an O vacancy with added F near the interface of amorphous Al2O3 on SnO(001), 1.1 Å into the amorphous Al2O3 from interface 1 by r2SCAN+rVV10 (remark: one site in one model; shallow levels aren't counted) -> defect charge q stable over the whole SnO bandgap 1 e